formula; space group; case; method; remark; zero-phonon line (ZPL) for electron capture at q = 0 [eV]; Franck–Condon shift for electron capture at charge 0 [eV]; mean phonon energy ħω for electron capture at q = 0 [meV]; lower limit of the Huang-Rhys parameter for electron capture at q = 0; classical barrier for electron capture by multiphonon emission at a center of charge 0 [eV]; PL peak position for radiative electron capture by the 0 charge state [eV]
ordered Hf0.5Zr0.5O2; Cmmm; erbium-on-zirconium substitution; DD-RSH-CAM; "a lower state may be missing; this method missed its lab check on levels"; 5.15; 1.56; 50; 31.6; 2.05; 3.58